Simulation summary

Crystal, Symmetry, System, Functional, Energy of formation [eV/atom]
FeO6Sb2Sc, "P1, no. 1", -, r2SCAN+U+rVV10, -2.1
Br2I4Zr3, "P31m, no. 157", -, r2SCAN, -1.1
Ga, "Immm, no. 71", -, r2SCAN, 0.0
CsZr2F9, I4/mcm, -, r2SCAN+rVV10, -3.9
IrMgO6Sr2, "I4/m, no. 87", -, r2SCAN, -2.3
PtRh2Se5, "P-1, no. 2", spin-unpolarized, r2SCAN+rVV10, -0.4
Ga2O3Ta, "P2_1/m, no. 11", -, r2SCAN, -1.8
GeHf6V2, "C2/m, no. 12", -, r2SCAN, -0.2
Ir2PtRuW, "Cm, no. 8", -, r2SCAN, -0.3
Y2GeTe4, Pnma, -, r2SCAN+rVV10, -1.1
KGdYCl4, P1, -, r2SCAN, -2.2
CoGaB, P21/m, -, r2SCAN, -0.1